GW (G0W0 from r²SCAN) gives ScHfTaO₆ (P4₂nm) (uniaxial strain ε = +1.5% along [100]) a theoretical minimum vertical band gap of 5.347 eV.
r²SCAN predicts that BaSr₃Zn₂ (P4mm) has a resistivity ρ at 300 K of 37.9 uOhm cm.
PBEsol gives Sn₅GeSi₄C₂ (Cm) (+1% biaxial strain parallel to (001)) (remark: without LO-TO splitting) a maximum zone-center phonon frequency (no LO-TO splitting) of 771 cm^-1.
LDA gives MgRhCu₂ (I4/mmm) a formation energy of -0.12 eV atom⁻¹.
PBEsol predicts that CoRh₃Si₈ (Pm3̄m) (remark: doubtful) has an enthalpy of mixing ΔH_mix from the Fm3̄m end members CoSi₂ and RhSi₂ of -1.506 meV/atom.
MACE-MPA-0+D3(BJ) (machine-learned potential) predicts that Cu₂CdIn₂Se₅ (Cm) has a B0 of 57 GPa.
rVV10 gives GeClBr (Pmn2₁) a V/N of 28.8 A^3/atom.
MS-B86bl predicts that In3GaSbAs3 (P3m1) has a V/N of 29.2 A^3/atom.
LDA gives Ag₅ScF₈ (C2/m) a CBM effective mass of 0.56 mₑ.
HSE06 gives ZrTa₂C (Cmmm) (-1% biaxial strain parallel to (001)) a lowest zone-center optical phonon frequency (negative if imaginary) of 115.3 cm^-1.
HISS gives Al₂PSb (Pmc2₁) (uniaxial strain ε = +2.4% along [001]) a theoretical minimum vertical band gap of 1.758 eV.
LDA gives potassium tellurite (Cc) a directionally averaged hole effective mass (harmonic mean) of 2.883 mₑ.
rigid-ion Morse (force field) predicts that K2NiF4-type Ca2SiO4 (I4/mmm) (+1% biaxial strain in the (100) plane) (remark: without LO-TO splitting) has a maximum zone-center phonon frequency (no LO-TO splitting) of 839 cm^-1.
PBEsol predicts that TiCo₃ (R3̄m) has a near-Fermi-level density of states (DOS, window half-width ≈ 0.4 eV) of 1.387 states/eV per atom, a spin polarisation near the Fermi level of -11.49 % and a maximum atom-resolved spin moment of 0.211 μ_B.
LDA gives Ca₂MgBiAs (Cmc2₁) a V/N of 26.3 A^3/atom.
PBEsol+D3(BJ) predicts that fluorine (P6₃/m) (under 4 GPa) has a V/N of 12.3 A^3/atom.
HSE06 gives RhAuSn₂ (P3̄m1) (at the lattice parameters of NiAuSn₂) a near-Fermi-level density of states (DOS, window half-width ≈ 0.2 eV) of 0.321 states/eV per atom and a ⟨vF⟩ of 11.41 10⁵ m/s.
r²SCAN gives TaPd₂ (Immm) (remark: doubtful: the average over energy may be far from the value at the Fermi level itself, and can even change the other way) a near-Fermi-level density of states (DOS, window half-width ≈ 0.2 eV) of 0.557 states/eV per atom.
PBEsol predicts that HfTiGe2Si2 (C2) has a speed of sound (longitudinal, polycrystalline) of 5.950 km s⁻¹, a polycrystalline transverse sound velocity of 3.611 km s⁻¹ and an elastic Debye temperature θD of 475.5 K.
PET-OMat-S (machine-learned potential) gives AgInSnS₄ (I4̄) a Hill shear modulus of 14.61 GPa, a VRH Young's modulus of 36.87 GPa, a C11 of 36.85 GPa, a C12 of 17.84 GPa, a C13 of 20.93 GPa and a C33 of 39.25 GPa.
r²SCAN+rVV10+SOC gives Ta₂AgCu₅ (P4/mmm) a near-Fermi-level density of states (DOS, window half-width ≈ 0.2 eV) of 0.361 states/eV per atom.
HSE06 gives ZrPt2S2Te4 (P3m1) (at 1.5 GPa) a theoretical band gap Eg of 0.00 eV.
r²SCAN predicts that LiAgCu (P3m1) has a V/N of 14.5 A^3/atom.
r²SCAN predicts that Rb₂OsO₂F₄ (C2/m) (strained +0.75% in shear between [010] and [100]) has a strain energy of 0.048 meV/atom and a shear component of the stress tensor of 0.126 GPa.
PBEsol on HSE06 bands+SOC predicts that HfNH (F4̄3m) has an electron mobility averaged over all directions at 300 K of 149.9 cm²/Vs and a direction-averaged hole drift mobility at 300 K of 46.32 cm²/Vs.
r²SCAN gives InHgBi2As2 (Pm) (on the lattice of CdHgBi2As2) (remark: doubtful: this method may have relaxed the cell to another structure than the given one; without LO-TO splitting) a maximum zone-center phonon frequency (no LO-TO splitting) of 155 cm^-1.
optB88-vdW predicts that Ni₂Ir (P6̄m2) has a near-Fermi-level density of states (DOS, window half-width ≈ 0.2 eV) of 1.968 states/eV per atom, a spin polarisation near the Fermi level of -15.26 % and a maximum atom-resolved spin moment of 0.586 μ_B.
r²SCAN+rVV10 predicts that Ag2Al2SSe3 (C2) (+2.4% uniaxial strain along [100]) has a strain energy of 1.812 meV/atom and a uniaxial tensile stress (negative in compression) of 1.065 GPa.
BEEF-vdW gives Ti₆Nb₃NiPd₂ (Cmmm) (strained +3.38% in shear between [100] and [001]) a near-Fermi-level density of states (DOS, window half-width ≈ 0.4 eV) of 1.095 states/eV per atom, a strain energy of 3.536 meV/atom and a shear component of the stress tensor of 2.079 GPa.
HSE06 predicts that CaScCu₂Pb₂ (P3̄m1) has a theoretical band gap Eg of 0.00 eV.
HSE12 gives CaMg₂Ag₃ (P4/mmm) a theoretical band gap Eg of 0.00 eV.
r²SCAN predicts that CsRb2KH4 (P4/mmm) (-4.5% biaxial strain in the (001) plane, other dimensions held) (remark: without LO-TO splitting) has a maximum zone-center phonon frequency (no LO-TO splitting) of 761 cm^-1.